Within r²SCAN+rVV10, SiH4 adsorbed on β-Si3N4(0001) with 6.0 NH2 and 6.0 NH per nm² (coverage 0.67 per nm², intact) is found to have a sum of the net atomic Bader charges over the adsorbate of -0.02 e and an adsorption-induced vacuum level shift of 0.20 eV.
Cl-covered GaAs(110) at a coverage of 17.7 Cl atoms/nm², starting from the clean surface (in-plane supercell area: 1.35 nm2) was studied in r²SCAN+rVV10 (remark: a rebuilt layer, which a real surface needn't reach; this method missed its lab check on level shifts), where its valence band edge of the slab, referenced to the vacuum level equals -6.51 eV and its lowest unoccupied state of the slab, referenced to the vacuum level equals -5.51 eV.
Within HSE06 ΔSCF on r²SCAN geometries, the Sn_Si–H_i complex in quartz (silica) (space group No. 154) (charge +1, atom: O with 1 H at 1.00 Å, 1 Si at 1.71 Å and 1 Sn at 2.09 Å, 1.0 Å from the defect) (remark: such values missed their lab check) is found to have an O 1s core-level binding energy shift from the defect-free crystal of 3.11 eV.
Within optB88-vdW//r²SCAN+rVV10, tricarbonyl(trimethylenemethane)ruthenium adsorbed on a full inhibitor layer of butylphosphonic acid (bound by BuPO3H2 → PC4H10O3* + ½ H2; 5.7 per nm²) on pristine Ru(0001) (1.57 nm² periodic slab model) (remark: not checked against measurements; the reference layer relaxed to a lower form) is found to have an adsorption energy for molecular (undissociated) adsorption, negative if favourable of -0.53 eV.